Calculated properties

Calculations on 1T-hafnium(IV) selenide (biaxially strained by -2.4% in the (0001) plane) with DFT (LDA) yield a strain energy of 12.14 meV/atom and an average in-plane stress (tensile positive) of -3.387 GPa.

Calculations on corundum-type gallium sesquioxide (biaxially strained by +3% in the (10-10) plane) with DFT-PBEsol yield a strain energy of 18.42 meV/atom and an average in-plane stress (tensile positive) of 10.04 GPa.

With PET-OMAD-S (machine-learned potential), we obtain for Cl5Cs2GeI (space group No. 107) (biaxially strained by -0.75% in the (110) plane) a strain energy of 0.224 meV/atom and an average in-plane stress (tensile positive) of -0.157 GPa.

With DFT (r2SCAN), we obtain for Hg2S3Se3Zn4 (space group No. 156) ([0001] axis strained uniaxially by -1%) a strain energy of 0.683 meV/atom and an axial stress under uniaxial loading (tensile positive) of -0.939 GPa.

Calculations on Hf4PtPd (space group P4/mmm) (+2.4% uniaxial strain along [001]) with rev-vdW-DF2 (remark: doubtful) yield a strain energy of 2.888 meV/atom.

With SevenNet-0 (machine-learned potential), we obtain for AsGa2InSb2 (space group No. 156) (biaxially strained by -2.4% in the (0001) plane) a strain energy of 7.246 meV/atom and an average in-plane stress (tensile positive) of -1.662 GPa.

With DFT-PBEsol, we obtain for Cu2GaInS4 (space group No. 82) (strained +3.6% in shear between [001] and [110]) a strain energy of 3.504 meV/atom and a shear stress component of 1.599 GPa.

Calculations on HgSTe3Zn3 (space group No. 156) (biaxially strained by +0.8% in the (10-10) plane) with PBEsol+U yield a strain energy of 0.792 meV/atom and an average in-plane stress (tensile positive) of 0.652 GPa.

Calculations on AlBeGaTe4 (space group No. 82) (+1.6% biaxial strain in (001), no Poisson relaxation) with DFT (r2SCAN) yield a strain energy of 3.962 meV/atom and an average in-plane stress (tensile positive) of 1.312 GPa.

With Tersoff (force field), we obtain for 2H-GeSi (strained +1.2% in shear between [11-20] and [0001]) a strain energy of 0.491 meV/atom and a shear stress component of 0.615 GPa.

Calculations on CF2N2Sr2 (space group No. 164) ([1-100] axis strained uniaxially by +1%) with optB88-vdW yield a strain energy of 0.372 meV/atom and an axial stress under uniaxial loading (tensile positive) of 0.720 GPa.

With DFT-PBEsol, we obtain for chalcopyrite ZnGeP2 (space group I-42d) (+2.25% shear strain between [100] and [001]) a strain energy of 2.056 meV/atom and a shear stress component of 1.487 GPa.

With DFT (LDA), we obtain for strontium carbonate (space group No. 160) ([0001] axis strained uniaxially by -0.75%) a strain energy of 0.164 meV/atom and an axial stress under uniaxial loading (tensile positive) of -0.314 GPa.

Calculations on As3B4Ga2Sb3 (space group No. 156) (biaxially strained by -1% in the (0001) plane) with DFT-PBEsol yield a strain energy of 2.640 meV/atom and an average in-plane stress (tensile positive) of -2.312 GPa.

With DFT (r2SCAN), we obtain for AgAsCl6Fr2 (space group No. 225) (biaxially strained by +1.2% in the (001) plane) a strain energy of 1.096 meV/atom and an average in-plane stress (tensile positive) of 0.481 GPa.

Calculations on Ruddlesden–Popper Sr3Ti2O7 (space group I4/mmm) (+2.25% shear strain between [100] and [001]) with PET-OMat-S (machine-learned potential) yield a strain energy of 1.619 meV/atom and a shear stress component of 1.752 GPa.

With SevenNet-l3i5 (machine-learned potential), we obtain for CdPb2SnTe4 (space group No. 160) ([0001] axis strained uniaxially by +1%) a strain energy of 0.372 meV/atom and an axial stress under uniaxial loading (tensile positive) of 0.364 GPa.

With DFT-PBEsol, we obtain for Pb5Se4Te (space group No. 166) (biaxially strained by -1% in the (0001) plane) a strain energy of 1.320 meV/atom and an average in-plane stress (tensile positive) of -0.726 GPa.

With rev-vdW-DF2, we obtain for STeW (space group No. 164) (biaxially strained by +1.6% in the (0001) plane) a strain energy of 6.442 meV/atom and an average in-plane stress (tensile positive) of 3.154 GPa.

Calculations on stannite Cu2CdGeSe4 (space group I-42m) (+0.8% uniaxial strain along [100]) with r2SCAN+D3(BJ)-ATM yield a strain energy of 0.198 meV/atom and an axial stress under uniaxial loading (tensile positive) of 0.348 GPa.

With DFT (LDA), we obtain for Ca2GeSe4Sn (space group No. 10) (biaxially strained by -1.5% in the (001) plane) a strain energy of 3.023 meV/atom and an average in-plane stress (tensile positive) of -1.349 GPa.

Calculations on Ga4HgSb4Te (space group No. 160) (under uniaxial strain of +2% in the [11-20] direction, other dimensions fixed) with DFT (r2SCAN) yield a strain energy of 3.266 meV/atom and an axial stress under uniaxial loading (tensile positive) of 1.699 GPa.

Calculations on AgAuCa2Te6Y2 (space group No. 38) (+2% biaxial strain in (001), no Poisson relaxation) with DFT-PBEsol yield a strain energy of 6.738 meV/atom and an average in-plane stress (tensile positive) of 1.837 GPa.

With DFT-PBEsol, we obtain for BaSe4W (space group No. 141) (biaxially strained by +1% in the (001) plane) a strain energy of 0.903 meV/atom and an average in-plane stress (tensile positive) of 0.398 GPa.

Calculations on LiC2HO2 (space group No. 2) (under uniaxial strain of +3% in the [100] direction, other dimensions fixed) with DFT-PBEsol yield a strain energy of 1.305 meV/atom and an axial stress under uniaxial loading (tensile positive) of 1.385 GPa.

Calculations on MgCd2Zn2O5 (space group R3m) (-2% biaxial strain in the (10-10) plane) with DFT-PBEsol yield a strain energy of 5.356 meV/atom and an average in-plane stress (tensile positive) of -3.151 GPa.

Calculations on AlCu (space group No. 221) (+2.4% biaxial strain in (001), no Poisson relaxation) with HISS (remark: doubtful) yield a strain energy of 10.17 meV/atom.

Calculations on BaCa2O2SrTe2 (space group No. 156) (biaxially strained by +3.6% in the (0001) plane) with CHGNet 0.3.0 (machine-learned potential) yield a strain energy of 11.03 meV/atom and an average in-plane stress (tensile positive) of 1.531 GPa.

With DFT (r2SCAN), we obtain for KNa2O3PS (space group No. 8) (biaxially strained by -1.5% in the (001) plane) a strain energy of 1.294 meV/atom and an average in-plane stress (tensile positive) of -0.868 GPa.

Calculations on Cu2ZnCdV2O8 (space group C2/m) (+3% biaxial strain in the (001) plane) with DFT-PBEsol yield a strain energy of 9.585 meV/atom and an average in-plane stress (tensile positive) of 4.420 GPa.

Calculations on 2H-molybdenum(IV) telluride ([0001] axis strained uniaxially by +1%) with r2SCAN+rVV10+SOC yield a strain energy of 0.316 meV/atom and an axial stress under uniaxial loading (tensile positive) of 0.385 GPa.

Calculations on BaPtZn (space group No. 194) ([11-20] axis strained uniaxially by +2%) with PET-OMat-S (machine-learned potential) yield a strain energy of 1.245 meV/atom and an axial stress under uniaxial loading (tensile positive) of 0.770 GPa.